Computed values

* one Al adatom at the triangular-microfaceted B step of the Mg(0001) surface: r2SCAN+rVV10 (remark: the adatom is metastable, as it's lower once it enters or rearranges the surface) distance to the nearest Mg atom at the step's foot 2.81 Å, magnitude of the Hirshfeld spin moment at the step's foot 0.00 μ_B